monoclinic HfO2 (P21/c), at 4 GPa by GLLB-SC -> calculated bandgap 7.13 eV; vs expt.: HfO2 (monoclinic, P21/c) at ambient pressure: band gap 5.8 eV
TaNbWMo (P4mm) by HSE06 -> heat of formation -0.12 eV/atom
LuTaN2O (Ima2, no. 46) by DD-r2SCANH -> calculated smallest direct gap 2.356 eV
RbTaF3 (Pm-3m, no. 221), (001) biaxial strain, ε = -1.5% by HSE06 -> lowest zone-center optical phonon frequency (negative if imaginary) 66.09 cm^-1